Computed values

Calculations on UCo2Ge2 (C2/m, #12) with r²SCAN yield a largest atomic magnetic moment of 2.04 μB, a μ0M of 0.00 T and a magnitude of the spin polarization at the Fermi level of 0.0 %.
With a study of an altermagnet's splitting in HSE06 (with r²SCAN's k-mesh correction), we obtain for Fe2SiSe4 (I-42m, #121) (remark: from a coarse k-mesh) a HSE06-calculated average altermagnetic (AM) splitting of opposite-spin bands of 0.067 eV.